InSbSe (Pnma), temperature: 600, bands: hse06, doping: 19 | Boltzmann transport with scattering in proportion to the density of states (r2SCAN's bands fitted to HSE06's, with spin-orbit coupling) | Seebeck coefficient with 10¹⁹ electrons per cm³ at 600 K, with scattering in proportion to the density of states: -305 μV/K | Seebeck coefficient with 10¹⁹ holes per cm³ at 600 K, with scattering in proportion to the density of states: 321 μV/K
monoclinic HgGa4Sb4Te (Cm, monoclinic), temperature: 600, bands: hse06, doping: 19 | Boltzmann transport with scattering in proportion to the density of states (r2SCAN's bands fitted to HSE06's, with spin-orbit coupling) | Seebeck coefficient with 10¹⁹ electrons per cm³ at 600 K, with scattering in proportion to the density of states: 15 μV/K | Seebeck coefficient with 10¹⁹ holes per cm³ at 600 K, with scattering in proportion to the density of states: 204 μV/K
orthorhombic PdSeS (P212121, orthorhombic), temperature: 600, bands: hse06, doping: 19 | Boltzmann transport with scattering in proportion to the density of states (r2SCAN's bands fitted to HSE06's, with spin-orbit coupling) | Seebeck coefficient with 10¹⁹ electrons per cm³ at 600 K, with scattering in proportion to the density of states: -345 μV/K | Seebeck coefficient with 10¹⁹ holes per cm³ at 600 K, with scattering in proportion to the density of states: 356 μV/K
orthorhombic BaIn2Sb4 (Pnma, orthorhombic), temperature: 600, bands: hse06, doping: 19 | Boltzmann transport with scattering in proportion to the density of states (r2SCAN's bands fitted to HSE06's, with spin-orbit coupling) | Seebeck coefficient with 10¹⁹ electrons per cm³ at 600 K, with scattering in proportion to the density of states: -248 μV/K | Seebeck coefficient with 10¹⁹ holes per cm³ at 600 K, with scattering in proportion to the density of states: 171 μV/K